Simulation summary

KTlIn<sub>2</sub>F<sub>4</sub> [Pm]; PET-MAD-S 1.6 (machine-learned potential) (remark: doubtful: the cell and its end members may not have kept one structure); energy of mixing from KTl3F4 and KIn3F4 in the Pm structure -8.771 meV/atom